Relaxed structures from a DFT study of interstitial O near the interface of Al2O3 on Si(001)

They can include metastable forms and reference structures, such as a clean host or a free molecule. Learned potentials proposed many of the starting structures, and made any amorphous part.

A periodic cell (Al54H4O94Si104), relaxed in r2SCAN:
256
Lattice="10.8885 0 0 0 10.8885 0 0.0498 0.3116 31.9149" pbc="T T T"
O 1.466 4.198 0.003
O 4.063 7.069 0.075
Si 8.399 2.561 0.53
Si 0.261 5.257 0.501
Si 5.127 5.896 0.52
Si 6.032 10.407 0.473
Si 7.756 8.737 0.623
Si 10.719 0.417 0.664
Si 2.583 3.154 0.672
Si 3.068 8.226 0.686
Si 6.913 1.31 1.812
Si 1.41 6.911 1.762
Si 6.825 6.95 1.831
Si 1.453 1.524 1.943
Si 9.587 4.145 1.867
Si 9.513 9.675 1.865
Si 4.119 4.315 1.964
Si 4.34 9.649 1.969
Si 5.573 2.822 3.095
Si 0.046 8.244 3.106
Si 2.873 0.122 3.196
Si 8.225 5.569 3.159
Si 8.24 0.125 3.342
Si 0.029 2.832 3.31
Si 2.716 5.627 3.3
Si 5.562 8.249 3.361
Si 1.457 9.567 4.447
Si 4.24 1.505 4.517
Si 6.883 4.186 4.539
Si 1.396 4.212 4.648
Si 9.582 6.934 4.556
Si 9.61 1.48 4.69
Si 4.126 6.924 4.654
Si 6.911 9.624 4.69
Si 0.124 10.874 5.836
Si 2.88 2.836 5.867
Si 5.504 5.537 5.944
Si 5.524 0.144 5.969
Si 8.223 2.879 5.997
Si 0.028 5.592 5.988
Si 2.767 8.302 5.957
Si 8.268 8.276 6.012
Si 1.628 1.265 7.074
Si 4.126 4.212 7.318
Si 1.396 6.968 7.337
Si 6.811 6.958 7.324
Si 4.142 9.657 7.312
Si 9.628 9.678 7.331
Si 6.851 1.523 7.353
Si 9.441 4.368 7.376
O 0.528 2.175 7.832
Si 2.811 0.088 8.695
Si 8.245 0.171 8.693
Si 5.474 2.889 8.698
Si 2.758 5.589 8.679
Si 0.05 8.329 8.711
Si 5.474 8.317 8.688
Si 8.118 5.677 8.75
Si 10.659 3.107 8.911
Si 4.098 1.531 10.03
Si 6.854 9.697 10.036
Si 1.368 4.318 10.109
Si 6.802 4.255 10.091
Si 4.104 6.958 10.065
Si 9.54 7.024 10.07
Si 1.37 9.702 10.086
Si 9.459 1.552 10.194
Si 5.495 0.204 11.371
Si 2.71 2.865 11.389
Si 10.89 5.682 11.432
Si 2.726 8.317 11.426
Si 10.89 0.173 11.483
Si 8.082 2.895 11.522
Si 5.49 5.636 11.459
Si 8.184 8.356 11.455
Si 4.121 4.194 12.708
Si 9.502 4.32 12.743
Si 4.156 9.705 12.677
Si 1.378 1.54 12.823
Si 1.349 6.985 12.826
Si 6.761 1.502 12.89
Si 6.876 6.986 12.865
Si 9.497 9.711 12.87
Si 2.784 5.541 14.024
Si 10.815 2.961 14.074
Si 5.5 8.442 14.111
Si 2.826 11.007 14.073
Si 5.391 2.885 14.206
Si 10.843 8.315 14.207
Si 8.118 0.169 14.298
Si 8.235 5.596 14.26
Si 4.119 6.994 15.268
Si 1.413 4.209 15.384
Si 1.407 9.705 15.401
Si 9.466 1.68 15.537
Si 4.061 1.482 15.586
Si 6.784 4.214 15.565
Si 9.567 6.961 15.713
Si 6.737 9.693 15.734
Si 0.422 0.631 16.444
Si 2.126 2.3 16.593
Si 2.647 8.159 16.633
Si 5.644 5.926 16.667
Si 0.493 5.823 16.778
Si 7.94 8.111 17.05
Si 5.566 0.44 17.113
Si 7.924 2.745 17.059
O 1.548 7.036 17.18
O 6.817 6.915 17.316
O 6.94 1.395 17.525
H 4.832 5.399 17.781
O 3.588 8.73 17.805
H 0.107 0.337 17.87
O 0.42 5.047 18.22
O 2.191 2.369 18.255
O 8.491 8.765 18.414
O 8.269 3.36 18.487
O 5.177 0.375 18.752
Al 1.605 0.862 19.297
Al 1.061 3.636 19.261
O 1.497 10.037 19.278
Al 7.011 0.892 19.422
Al 3.735 8.276 19.462
O 8.773 0.618 19.611
O 2.507 4.683 19.591
O 5.436 7.631 19.6
O 0.335 2.062 19.691
O 5.434 4.704 19.826
Al 1.166 6.058 19.758
O 7.927 5.627 19.865
Al 8.64 9.646 19.949
Al 6.265 6.171 20.026
O 2.252 7.483 20.008
O 10.694 7.217 20.096
Al 7.617 3.79 20.157
O 6.574 2.3 20.328
O 6.901 10.175 20.342
Al 4.429 0.206 20.438
Al 0.86 8.791 20.357
O 2.885 1.052 20.521
Al 9.823 1.611 20.636
Al 3.914 4.434 20.57
O 0.288 4.688 20.588
Al 9.127 6.641 20.71
O 4.28 9.398 20.722
O 10.174 9.638 20.808
Al 6.025 8.709 20.989
O 8.086 8.117 21.096
O 9.068 3.144 21.169
O 4.137 3.042 21.628
O 6.111 6.632 21.781
O 5.221 0.735 21.942
O 10.614 0.939 22.048
O 3.415 5.503 21.999
Al 2.817 1.915 22.067
Al 5.851 2.503 22.075
O 6.929 4.064 22.058
O 1.386 9.22 22.112
Al 10.442 4.442 22.154
O 9.09 5.698 22.239
O 1.527 3.121 22.379
Al 10.649 10.041 22.52
Al 4.66 6.47 22.751
O 6.226 9.139 22.753
O 7.373 1.672 22.909
Al 8.217 8.449 22.898
Al 6.676 10.933 22.914
Al 8.33 3.122 22.976
Al 2.183 4.65 22.973
O 0.729 5.609 23.061
Al 7.231 5.581 23.102
O 10.006 8.307 23.182
O 2.182 0.898 23.338
O 3.991 7.965 23.267
O 8.364 10.223 23.254
Al 2.439 8.775 23.407
Al 0.432 1.812 23.516
O 10.075 3.175 23.453
O 5.3 2.732 23.967
O 5.496 5.573 23.985
Al 10.914 6.995 23.952
O 7.664 7.151 23.963
O 10.763 10.822 24.246
O 7.956 4.349 24.311
Al 4.993 9.179 24.283
O 3.006 4.125 24.419
O 5.752 10.828 24.512
O 1.477 7.845 24.573
Al 4.764 4.208 24.707
O 3.218 9.764 24.72
Al 9.148 10.489 24.84
Al 2.159 0.446 25.089
Al 5.087 1.424 25.091
O 1.049 2.06 25.3
O 10.259 6.16 25.359
Al 8.881 5.06 25.593
O 3.459 1.577 25.704
Al 7.41 7.678 25.652
O 5.721 8.287 25.651
O 8.561 9.051 25.701
Al 2.325 3.166 25.851
O 8.583 0.62 26.185
Al 2.015 8.437 26.196
O 7.728 6.092 26.445
O 1.447 10.217 26.429
O 4.503 4.343 26.484
O 1.861 4.917 26.532
O 5.892 2.021 26.559
O 9.885 4.219 26.808
O 3.482 7.433 26.759
Al 0.295 5.74 26.91
Al 3.397 5.7 27.062
Al 7.37 1.371 27.17
O 0.815 7.517 27.179
Al 5.194 8.103 27.418
Al 8.242 9.747 27.367
O 2.743 2.895 27.733
Al 4.737 2.861 27.671
O 7.267 8.282 27.683
Al 0.421 10.852 27.735
Al 9.69 2.967 27.985
O 9.95 9.714 27.961
O 7.978 2.643 28.173
Al 7.628 6.581 28.171
O 7.063 10.884 28.203
O 10.632 1.508 28.329
O 5.668 6.539 28.266
O 4.69 9.421 28.376
O 9.454 6.874 28.521
Al 10.657 8.121 28.482
O 0.536 5.218 28.675
O 4.442 1.347 28.763
O 3.329 5.273 28.847
Al 2.713 1.53 28.934
O 5.614 3.768 28.949
Al 1.922 4.184 28.889
O 1.815 10.924 28.918
Al 5.466 10.749 29.108
O 7.975 5.215 29.29
Al 5.017 5.39 29.413
Al 7.296 3.629 29.525
Al 9.828 5.394 29.606
O 9.927 3.503 29.672
O 1.662 2.672 29.891
O 0.583 8.561 29.886
Al 10.866 2.06 30.172
Al 1.427 9.923 30.361
O 5.73 10.911 30.823
O 0.418 0.407 31.017
O 5.556 5.523 31.029
O 7.561 3.146 31.143
O 10.308 5.991 31.158
H 8.232 8.666 31.157
H 3.456 2.837 31.516
O 2.655 9.596 31.478
O 9.82 1.972 31.864

A periodic cell (Al54H4O94Si104), relaxed in r2SCAN:
256
Lattice="10.8885 0 0 0 10.8885 0 0.0498 0.3116 31.9149" pbc="T T T"
O 1.392 4.248 0.006
O 4.008 7.122 0.079
Si 8.348 2.602 0.536
Si 0.199 5.316 0.51
Si 5.073 5.947 0.512
Si 5.979 10.449 0.484
Si 7.708 8.788 0.617
Si 10.672 0.47 0.665
Si 2.514 3.208 0.669
Si 3.018 8.273 0.707
Si 6.842 1.358 1.826
Si 1.356 6.976 1.793
Si 6.771 7.002 1.814
Si 9.534 4.189 1.865
Si 4.044 4.367 1.942
Si 9.462 9.74 1.85
Si 1.405 1.569 1.953
Si 4.287 9.699 1.995
Si 5.438 2.852 3.084
Si 8.165 5.622 3.128
Si 0.013 8.373 3.12
Si 2.816 0.175 3.233
Si 8.192 0.169 3.343
Si 10.868 2.878 3.313
Si 2.67 5.668 3.309
Si 5.52 8.29 3.366
Si 6.745 4.253 4.444
Si 9.516 7.047 4.478
Si 1.383 9.701 4.549
Si 4.127 1.565 4.593
Si 9.542 1.544 4.692
Si 1.339 4.261 4.654
Si 4.068 6.98 4.658
Si 6.86 9.675 4.694
Si 8.052 2.942 5.856
Si 5.451 5.579 5.928
Si 10.861 5.733 5.869
Si 0.057 0.155 5.986
Si 5.478 0.183 5.987
Si 2.744 2.882 5.987
Si 8.226 8.317 5.997
Si 2.721 8.351 5.979
Si 9.322 4.466 7.082
Si 6.855 1.542 7.345
Si 4.13 4.225 7.324
Si 6.815 6.948 7.306
Si 1.378 6.963 7.334
Si 4.146 9.65 7.333
Si 9.607 9.669 7.343
Si 1.534 1.379 7.372
O 10.27 3.383 7.819
Si 8.255 0.156 8.692
Si 5.479 2.878 8.7
Si 2.769 5.574 8.68
Si 8.153 5.643 8.704
Si 0.058 8.322 8.715
Si 5.492 8.295 8.688
Si 2.841 10.939 8.75
Si 0.279 2.603 8.909
Si 9.585 6.959 10.049
Si 6.893 9.654 10.035
Si 4.16 1.484 10.059
Si 1.49 4.197 10.113
Si 6.874 4.201 10.062
Si 4.15 6.909 10.065
Si 1.421 9.629 10.119
Si 9.614 1.398 10.188
Si 5.556 0.15 11.383
Si 2.813 2.808 11.45
Si 8.211 2.829 11.45
Si 0.058 5.578 11.377
Si 5.559 5.576 11.444
Si 2.785 8.248 11.441
Si 8.234 8.296 11.443
Si 0.064 10.936 11.553
Si 4.216 4.146 12.736
Si 9.56 4.263 12.727
Si 4.202 9.659 12.684
Si 1.429 1.482 12.841
Si 1.397 6.892 12.799
Si 6.864 1.455 12.855
Si 6.919 6.941 12.857
Si 9.538 9.614 12.903
Si 2.843 5.482 14.024
Si 10.861 2.911 14.077
Si 5.544 8.394 14.114
Si 2.877 10.954 14.087
Si 5.489 2.827 14.2
Si 8.287 5.547 14.241
Si 10.895 8.219 14.205
Si 8.175 11.002 14.302
Si 4.16 6.947 15.273
Si 1.461 4.163 15.383
Si 1.447 9.641 15.389
Si 9.516 1.631 15.546
Si 4.118 1.443 15.578
Si 6.852 4.173 15.561
Si 9.605 6.902 15.718
Si 6.777 9.655 15.737
Si 0.478 0.578 16.434
Si 2.177 2.258 16.589
Si 2.682 8.109 16.634
Si 5.694 5.877 16.659
Si 0.529 5.774 16.776
Si 5.602 0.408 17.113
Si 7.971 2.708 17.065
Si 7.977 8.072 17.05
O 1.587 6.984 17.187
O 6.853 6.877 17.317
O 6.974 1.365 17.527
H 4.891 5.33 17.769
O 3.608 8.702 17.803
H 0.164 0.292 17.863
O 0.432 5.008 18.22
O 2.216 2.336 18.252
O 8.52 8.734 18.416
O 8.299 3.333 18.494
O 5.196 0.361 18.75
Al 1.623 0.837 19.296
Al 1.083 3.612 19.259
O 1.525 10.011 19.286
Al 7.028 0.879 19.424
Al 3.745 8.263 19.465
O 8.79 0.603 19.611
O 2.525 4.664 19.582
O 5.449 7.62 19.594
O 0.352 2.041 19.684
O 5.447 4.691 19.829
Al 1.182 6.038 19.754
O 7.939 5.615 19.862
Al 8.656 9.631 19.945
Al 6.276 6.16 20.022
O 2.267 7.463 20.014
O 10.708 7.196 20.094
Al 7.632 3.778 20.156
O 6.589 2.289 20.328
O 6.916 10.159 20.334
Al 0.874 8.77 20.361
Al 4.443 11.082 20.434
O 2.898 1.036 20.524
Al 9.838 1.602 20.631
Al 3.926 4.422 20.57
O 0.314 4.668 20.592
Al 9.136 6.633 20.706
O 4.295 9.386 20.72
O 10.188 9.623 20.805
Al 6.039 8.697 20.986
O 8.095 8.107 21.095
O 9.08 3.135 21.168
O 4.146 3.03 21.626
O 6.116 6.627 21.778
O 5.235 0.727 21.938
O 10.625 0.93 22.044
O 3.422 5.493 21.997
Al 2.827 1.902 22.069
Al 5.86 2.497 22.074
O 6.94 4.058 22.057
O 1.393 9.209 22.114
Al 10.448 4.436 22.151
O 9.098 5.691 22.235
O 1.54 3.108 22.385
Al 10.657 10.034 22.518
Al 4.663 6.468 22.747
O 6.232 9.134 22.752
O 7.377 1.669 22.917
Al 8.222 8.446 22.896
Al 6.681 10.929 22.916
Al 8.338 3.118 22.978
Al 2.186 4.644 22.971
O 0.733 5.604 23.062
Al 7.234 5.576 23.099
O 10.011 8.305 23.18
O 2.189 0.885 23.339
O 3.993 7.963 23.265
O 8.368 10.22 23.25
Al 2.441 8.77 23.414
Al 0.439 1.807 23.512
O 10.082 3.169 23.451
Al 10.918 6.993 23.949
O 5.299 2.732 23.966
O 5.5 5.571 23.98
O 7.668 7.147 23.959
O 10.762 10.821 24.246
O 7.961 4.349 24.31
Al 4.993 9.178 24.28
O 3.003 4.135 24.426
O 5.748 10.828 24.509
O 1.476 7.844 24.577
Al 4.763 4.209 24.707
O 3.216 9.757 24.731
Al 9.146 10.491 24.838
Al 2.16 0.448 25.093
Al 5.085 1.425 25.091
O 1.05 2.061 25.296
O 10.255 6.171 25.358
Al 8.876 5.073 25.591
Al 7.407 7.683 25.645
O 5.718 8.288 25.645
O 3.458 1.581 25.703
O 8.558 9.054 25.699
Al 2.32 3.17 25.85
O 8.565 0.619 26.183
Al 2.013 8.451 26.197
O 7.721 6.102 26.442
O 1.444 10.231 26.436
O 4.5 4.353 26.482
O 1.851 4.924 26.547
O 5.883 2.028 26.56
O 9.879 4.236 26.806
O 3.477 7.446 26.754
Al 0.285 5.762 26.913
Al 3.395 5.713 27.055
Al 7.362 1.381 27.173
O 0.809 7.536 27.182
Al 5.188 8.119 27.413
Al 8.231 9.762 27.362
O 2.734 2.905 27.726
Al 4.728 2.873 27.671
O 7.252 8.3 27.679
Al 0.41 10.876 27.735
Al 9.674 2.991 27.984
O 9.941 9.735 27.954
O 7.963 2.664 28.167
Al 7.614 6.6 28.166
O 7.054 10.899 28.213
O 10.615 1.534 28.325
O 5.656 6.552 28.257
O 4.681 9.438 28.367
O 9.44 6.897 28.512
Al 10.646 8.144 28.48
O 0.517 5.246 28.681
O 4.428 1.364 28.764
O 3.317 5.291 28.837
Al 2.699 1.554 28.941
O 5.6 3.787 28.949
Al 1.906 4.209 28.86
O 1.794 10.953 28.929
Al 5.45 10.766 29.11
O 7.956 5.24 29.288
Al 5 5.41 29.408
Al 7.282 3.651 29.518
Al 9.808 5.425 29.607
O 9.9 3.532 29.671
O 1.64 2.707 29.88
O 0.558 8.593 29.89
Al 10.845 2.096 30.169
Al 1.386 9.962 30.373
O 5.683 10.936 30.83
O 0.376 0.454 31.019
O 5.514 5.574 31.026
O 7.519 3.176 31.142
H 8.175 8.727 31.146
O 10.256 6.046 31.158
H 3.392 2.887 31.519
O 2.599 9.651 31.509
O 9.774 2.021 31.871

A periodic cell (Al54H4O94Si104), relaxed in r2SCAN:
256
Lattice="10.8885 0 0 0 10.8885 0 0.0498 0.3116 31.9149" pbc="T T T"
O 1.401 4.196 -0.002
O 4.019 7.079 0.091
Si 8.341 2.553 0.536
Si 0.207 5.263 0.507
Si 5.081 5.899 0.521
Si 5.974 10.399 0.474
Si 7.698 8.726 0.609
Si 10.665 0.409 0.665
Si 2.519 3.155 0.669
Si 3.02 8.231 0.705
Si 6.827 1.307 1.814
Si 1.362 6.918 1.779
Si 6.778 6.947 1.832
Si 9.461 9.651 1.847
Si 1.399 1.518 1.944
Si 9.536 4.138 1.861
Si 4.051 4.317 1.948
Si 4.288 9.655 1.994
Si 5.446 2.805 3.1
Si 10.887 8.255 3.13
Si 2.81 0.128 3.224
Si 8.177 5.56 3.15
Si 8.168 0.092 3.308
Si 10.866 2.827 3.307
Si 2.678 5.631 3.303
Si 5.514 8.241 3.366
Si 6.77 4.19 4.474
Si 1.389 9.601 4.495
Si 4.115 1.524 4.593
Si 9.522 1.456 4.637
Si 1.353 4.218 4.635
Si 9.543 6.916 4.558
Si 4.078 6.932 4.67
Si 6.855 9.614 4.697
Si 8.074 2.834 5.866
Si 5.462 5.531 5.943
Si 0.025 10.919 5.876
Si 5.452 0.132 5.971
Si 2.728 2.858 5.979
Si 10.885 5.563 5.985
Si 8.224 8.248 5.998
Si 2.713 8.304 5.976
Si 1.36 1.375 7.229
Si 9.407 4.173 7.205
Si 6.811 1.492 7.334
Si 4.107 4.22 7.346
Si 6.837 6.895 7.334
Si 9.588 9.629 7.325
Si 4.086 9.666 7.338
Si 1.393 6.929 7.364
Si 10.688 2.648 8.425
Si 2.733 0.138 8.7
Si 8.215 0.121 8.662
Si 5.475 2.879 8.694
Si 8.214 5.554 8.7
Si 2.916 5.719 8.728
Si 0.058 8.315 8.709
Si 5.524 8.344 8.672
O 0.751 3.772 9.09
Si 4.109 1.521 10.03
Si 9.588 6.957 10.045
Si 6.881 9.678 10.035
Si 9.529 1.456 10.075
Si 6.849 4.224 10.068
Si 4.234 7.035 10.102
Si 1.398 9.671 10.095
Si 1.646 4.49 10.231
Si 5.534 0.199 11.357
Si 8.199 2.869 11.433
Si 2.79 8.331 11.441
Si 8.236 8.321 11.425
Si 0.044 0.151 11.467
Si 2.815 2.875 11.453
Si 5.576 5.632 11.457
Si 0.089 5.709 11.468
Si 4.221 4.209 12.745
Si 9.572 4.305 12.713
Si 4.206 9.722 12.692
Si 1.416 1.54 12.814
Si 6.85 1.505 12.838
Si 9.541 9.692 12.85
Si 1.421 7.012 12.859
Si 6.938 6.982 12.868
Si 2.849 5.545 14.038
Si 10.861 2.956 14.072
Si 5.551 8.439 14.109
Si 2.867 11.019 14.077
Si 5.495 2.883 14.203
Si 8.303 5.585 14.241
Si 10.896 8.331 14.215
Si 8.165 0.157 14.274
Si 4.174 6.999 15.283
Si 1.459 4.213 15.377
Si 1.457 9.715 15.408
Si 9.51 1.67 15.528
Si 4.114 1.499 15.576
Si 6.864 4.218 15.568
Si 9.617 6.963 15.701
Si 6.783 9.699 15.726
Si 0.476 0.643 16.439
Si 2.176 2.314 16.592
Si 2.691 8.162 16.636
Si 5.706 5.923 16.664
Si 0.535 5.826 16.77
Si 7.987 8.116 17.04
Si 5.601 0.445 17.105
Si 7.975 2.738 17.063
O 1.594 7.035 17.175
O 6.867 6.922 17.314
O 6.974 1.398 17.522
H 4.905 5.377 17.777
O 3.615 8.741 17.815
H 0.156 0.36 17.867
O 0.442 5.053 18.212
O 2.211 2.376 18.255
O 8.535 8.77 18.406
O 8.316 3.347 18.497
O 5.201 0.384 18.743
Al 1.619 0.862 19.29
Al 1.07 3.64 19.259
O 1.505 10.037 19.281
Al 7.031 0.894 19.419
Al 3.749 8.272 19.468
O 8.792 0.619 19.61
O 2.511 4.685 19.601
O 5.449 7.623 19.606
O 0.352 2.064 19.693
O 5.432 4.703 19.828
Al 1.174 6.06 19.76
O 7.936 5.62 19.866
Al 8.658 9.646 19.944
Al 6.273 6.162 20.038
O 2.263 7.484 20.012
O 10.704 7.218 20.098
Al 7.645 3.784 20.159
O 6.592 2.302 20.325
O 6.918 10.172 20.326
Al 4.444 0.211 20.428
Al 0.869 8.792 20.36
O 2.898 1.051 20.517
Al 9.841 1.608 20.637
Al 3.918 4.433 20.577
O 0.283 4.692 20.579
Al 9.137 6.637 20.71
O 4.297 9.403 20.715
O 10.183 9.637 20.813
Al 6.041 8.715 20.98
O 8.092 8.113 21.092
O 9.085 3.14 21.176
O 4.143 3.038 21.629
O 6.121 6.62 21.79
O 5.24 0.734 21.932
O 3.421 5.502 22.005
O 10.622 0.937 22.053
Al 2.816 1.916 22.062
Al 5.86 2.503 22.072
O 6.94 4.06 22.058
O 1.391 9.219 22.116
Al 10.449 4.436 22.151
O 9.097 5.695 22.24
O 1.528 3.126 22.371
Al 10.654 10.039 22.524
O 6.233 9.139 22.747
Al 4.666 6.469 22.757
O 7.379 1.671 22.915
Al 8.218 8.447 22.896
Al 6.682 10.933 22.916
Al 8.338 3.12 22.982
Al 2.185 4.651 22.975
O 0.732 5.61 23.059
Al 7.233 5.577 23.102
O 10.008 8.305 23.183
O 2.184 0.905 23.339
O 3.994 7.965 23.264
O 8.367 10.22 23.256
Al 2.439 8.768 23.413
Al 0.435 1.812 23.519
O 10.081 3.176 23.459
O 5.299 2.73 23.968
O 5.497 5.569 23.992
Al 10.911 6.991 23.952
O 7.666 7.148 23.962
O 7.956 4.347 24.312
Al 4.991 9.18 24.278
O 10.765 10.817 24.252
O 3 4.123 24.422
O 5.749 10.828 24.508
O 1.474 7.841 24.578
Al 4.759 4.203 24.709
O 3.215 9.766 24.718
Al 9.147 10.483 24.844
Al 2.155 0.443 25.09
Al 5.081 1.421 25.089
O 1.045 2.057 25.303
O 10.254 6.158 25.36
Al 8.874 5.061 25.595
Al 7.404 7.675 25.648
O 5.715 8.284 25.644
O 3.454 1.576 25.707
O 8.556 9.046 25.703
Al 2.318 3.164 25.854
O 8.571 0.611 26.189
Al 2.005 8.433 26.203
O 7.718 6.091 26.443
O 1.443 10.215 26.434
O 4.489 4.337 26.485
O 1.847 4.913 26.537
O 5.881 2.016 26.561
O 9.873 4.22 26.812
O 3.472 7.428 26.754
Al 0.283 5.739 26.915
Al 3.385 5.696 27.061
Al 7.358 1.366 27.173
O 0.805 7.515 27.186
Al 5.183 8.1 27.41
Al 8.229 9.745 27.367
O 2.726 2.891 27.736
Al 4.721 2.854 27.671
O 7.251 8.281 27.681
Al 0.408 10.852 27.736
Al 9.674 2.969 27.988
O 9.939 9.713 27.961
O 7.963 2.643 28.171
Al 7.612 6.58 28.168
O 7.049 10.881 28.209
O 10.614 1.509 28.328
O 5.652 6.535 28.26
O 4.672 9.419 28.36
O 9.438 6.872 28.517
Al 10.642 8.12 28.484
O 0.517 5.217 28.682
O 4.423 1.344 28.761
O 3.311 5.272 28.845
Al 2.695 1.529 28.939
O 5.595 3.766 28.948
Al 1.904 4.183 28.886
O 1.794 10.924 28.928
Al 5.444 10.743 29.103
O 7.954 5.215 29.289
Al 4.998 5.39 29.41
Al 7.276 3.627 29.52
Al 9.806 5.396 29.608
O 9.902 3.503 29.679
O 1.637 2.672 29.89
O 0.56 8.559 29.893
Al 10.84 2.059 30.174
Al 1.394 9.927 30.37
O 5.676 10.894 30.823
O 0.377 0.41 31.018
O 5.519 5.538 31.028
O 7.516 3.141 31.141
H 8.152 8.649 31.137
O 10.263 6.006 31.16
H 3.403 2.837 31.522
O 2.61 9.607 31.501
O 9.758 1.958 31.872
